Task: estimate the GW (G0W0@PBE) result for high cristobalite (silica).
Answer: calculated band gap E$_g$ 8.4 eV
Experimentally, SiO2 (quartz, P3121) has a band gap of 9.0 eV (approximate).

Task: estimate the PBEsol result for NaCl-type barium selenide (+2.4% biaxial strain in the (001) plane).
Answer: energy relative to the unstrained structure 12.29 meV per atom and mean biaxial stress (tension positive) 2.106 GPa